Computed values

When substrate-free 1L 2H-MoSe2 with one I adatom is calculated with r²SCAN+rVV10, the thermodynamically stable charge state with the Fermi level at mid-gap is 0.00 e.